With PET-OMat-S (machine-learned potential), we obtain for the (10-10) surface of L11 PtCu [R-3m] (4.7 Å film) a surface energy of 1.79 J/m².

Calculations on a neutral W vacancy in K2WO4 [C2/m] (28-atom cell, from the pure elements) with PBEsol yield a defect formation energy of 16.31 eV.